Computed values

Task: estimate the optB88-vdW//rev-vdW-DF2 result for SiI adsorbed on Si-terminated C49-TiSi2(021) (axes a < c < b) (remark: the same calculation in rev-vdW-DF2 missed its lab check).
Answer: reaction energy to form it from the gases SiH<sub>4</sub>, HI and H<sub>2</sub> -1.49 eV

Q: What does LAK on r2SCAN geometries give for a Ga atom (neighbours O at 1.88, 1.89 and 1.93 Å; nearest metal Zn at 2.98 Å; 1.85 Å from the defect) with the most spin in its sphere at an O vacancy (charge +1; the missing O was bonded to 1 In and 3 Ga; nearest metals Ga at 1.8 Å, Ga at 2.1 Å, Ga at 2.5 Å, In at 2.5 Å and Ga at 3.2 Å) in non-crystalline In–Ga–Zn oxide with [In]:[Ga]:[Zn] = 1:4:1 (remark: a learned potential made the glass; this form is never the stable one in HSE06)?
A: The spin-up minus spin-down s-electron count in the atomic PAW sphere is 0.179 electrons, the p component of the local spin magnetization in the PAW sphere is 0.131 electrons and the on-site d spin population (PAW sphere) is -0.002 electrons.